crystal  symmetry  method  result
strontium niobium oxide Sr5Nb4O15  P-3m1, No. 164  r2SCAN meta-GGA  bulk modulus divided by modulus of rigidity 2.31; longitudinal sound velocity vL 6.19 km/s; transverse wave speed cT 3.24 km/s; Debye sound velocity vD 3.63 km/s; Debye temperature θD 455 K; minimum lattice thermal conductivity 1.3 W/m-K
Pd5PtSn2 intermetallic  Pbam, No. 55  r2SCAN meta-GGA  (ρλ)_max (worst transport axis) 76.1 ×10⁻¹⁶ Ω m²